ZrAs (Fm-3m): calculated and measured properties

Lattice constant a. Measurements give 5.434 Å (B1). Calculations give 5.461 Å with r²SCAN, 5.406 Å with GGA-PBEsol, 5.464 Å with GGA-PBE and 5.362 Å with DFT-LDA.